## V6GaSi (Pm-3)
r2SCAN meta-GGA results
formation energy: -0.37 eV per atom

## trigonal GeTe3 (P3m1)
r2SCAN meta-GGA results
formation energy: 0.02 eV per atom

## monoclinic PbHfV2O8 (P2_1/c)
r2SCAN+U results
formation energy: -2.58 eV per atom

## rhombohedral AuScS2 (R-3m)
r2SCANh results
formation energy: -1.44 eV per atom

## rhombohedral Ti7SiO16 (R-3)
r2SCANh results
formation energy: -3.05 eV per atom

## orthorhombic MgTi2N3 (Immm)
r2SCAN meta-GGA results
formation energy: -1.71 eV per atom

## tetragonal TiNbSi2Te2 (P4mm)
r2SCAN+rVV10 results
formation energy: -0.63 eV per atom

## β-bismuth tantalate
HSE06 hybrid DFT results
formation energy: -2.25 eV per atom

## MgMnTi3O8 (Pmn21)
r2SCAN+U results
formation energy: -3.04 eV per atom

## orthorhombic Zn7InCrSn3ON11 (Pmn2_1)
r2SCAN meta-GGA results
formation energy: -0.24 eV per atom

## rhombohedral SrTa3Ir2PtCuSn4 (R3m)
r2SCAN meta-GGA results
formation energy: -0.53 eV per atom

## Sb4O4BrF3 (Pm)
r2SCAN+rVV10 results
formation energy: -1.72 eV per atom

## Sr4Au2BiSb (P4/mmm)
r2SCAN+rVV10 results
formation energy: -1.02 eV per atom

## Lu2MoO6 (P321)
r2SCAN meta-GGA results
formation energy: -3.12 eV per atom

## cubic Sr2BiI (Fd-3m)
r2SCAN+rVV10 results
formation energy: -1.47 eV per atom

## monoclinic SmBiV2W2O12 (P2_1)
r2SCAN+U results
formation energy: -2.49 eV per atom